Calculated properties

r²SCAN+rVV10 predicts that a surface Ga atom (bonded to 3 O, and to O of the adsorbate; 0.1 Å below the adsorbate-free surface's top heavy atom) beside intact adsorbed acetylacetone (enol) on bare β-Ga2O3(010) (coverage 0.73 per nm²) (remark: the surface is metastable, as it has a lower form; at best metastable, as a reacted form is lower; a bond of the surface opens) has a shortest bond length Ga-O of 1.76 Å, a longest bond length Ga-O of 1.87 Å and a bond length Ga-O (to the adsorbate) of 1.88 Å.